Calculated properties

crystal	space group	system	theory	remark	result
a-InZnO (In:Zn = 1:3)	-	H atom (neighbours Zn at 1.76 Å (which has 4 O), Zn at 1.80 Å (4 O); nearest O at 2.29 and 2.41 Å) with the most spin in its sphere at interstitial H (charge 0; as H on metal; nearest metals Zn at 1.8 Å, Zn at 1.8 Å, Zn at 2.4 Å, Zn at 3.0 Å and Zn at 3.1 Å)	LAK on r2SCAN geometries	a learned potential made the glass; the structure isn't a minimum in HSE06; this form is never the stable one in HSE06	¹H a_iso 669 MHz; ¹H hyperfine interaction along the principal axis of weakest coupling 666 MHz; ¹H A-tensor principal value (middle by absolute value) 668 MHz; ¹H hyperfine interaction along the principal axis of strongest coupling 672 MHz
oxidative addition reaction Mo(CO)5 + SiH4 → MoH(SiH3)(CO)5 in the gas phase	-	-	transition-state theory with Eckart tunneling on PBE0-D3(BJ)//ωB97X-D3(BJ)	the same calculation in ωB97M-V missed its lab check on rates; a far lower saddle may exist; may be far slower at low pressure	log10 of the bimolecular rate constant in cm³/(molecule·s) at 100 °C (high-pressure limit) -16.7; log10 of the bimolecular rate constant in cm³/(molecule·s) at 200 °C (high-pressure limit) -15.8; log10 of the bimolecular rate constant in cm³/(molecule·s) at 300 °C (high-pressure limit) -15.2; log10 of the bimolecular rate constant in cm³/(molecule·s) at 400 °C (high-pressure limit) -14.7
monoclinic hafnium dioxide	P21/c, no. 14	Zr_Hf, defect charge q = 0, n_def = 1 × 10^20 cm^-3, orientation-averaged	HSE06 (partly with r2SCAN force constants) + T-matrix and Boltzmann transport	the same calculation in r2SCAN missed its lab check; the host's anharmonic force constants fit less well than usual	lattice contribution to the thermal conductivity at 200 K 20.4 W m-1 K-1; lattice contribution to the thermal conductivity at 400 K 9.28 W m-1 K-1; lattice contribution to the thermal conductivity at 600 K 6.23 W m-1 K-1
Ge-terminated Si(001)-(2×1), clean apart from the reaction site, with Ge as the top atomic layer	-	reaction SiH2CH3* → SiH(CH3)* + H* (decomposition of an adsorbed fragment; the group's H moves to a surface Ge atom that is three or more bonds from its site, and its Si atom bonds to a surface Ge atom that is two bonds from its site) at the two atoms of one dimer (Ge-SiH2CH3 and Ge-H), surface supercell of 2.36 nm²	transition-state theory on rev-vdW-DF2//r2SCAN+rVV10	r2SCAN+rVV10 missed its lab check on barriers; a state with two lone dangling bonds may have a lower, spin-polarized form; the saddle may be that of another motion	log₁₀ of the first-order rate constant for barrier crossing at 400 °C, in s⁻¹ 2.4; log₁₀ of the first-order rate constant for barrier crossing at 600 °C, in s⁻¹ 4.7; log₁₀ of the first-order rate constant for barrier crossing at 800 °C, in s⁻¹ 6.2; log₁₀ of the first-order rate constant for barrier crossing at 1000 °C, in s⁻¹ 7.2